First-principles data

## LaZn2Al3 [C2/m]
DFT (r2SCAN) results
mean Bader basin volume (La): 23.8 Å³
mean Bader basin volume (Zn): 22.8 Å³
mean Bader basin volume (Al): 15.7 Å³

## NaLaP2O7 [Pnma]
DFT (r2SCAN) results
electron density of states mass: 21 m_e
effective density of conduction states at 300 K: 2.3e+21 per cm³
distance to the next conduction band: 0.00 eV
hole mass: 3.5 m_e
hole density of states mass: 8.7 m_e
effective density of valence states at 300 K: 6.4e+20 per cm³

## CaRu2Zn2B [P4/mmm]
DFT (r2SCAN) results
bulk modulus: 121 GPa

## Ag4GeO5 [I4]
hybrid DFT (HSE06) results
theoretical least direct gap: 0.70 eV
theoretical band gap with spin-orbit coupling: 0.51 eV
theoretical least direct gap with spin-orbit coupling: 0.64 eV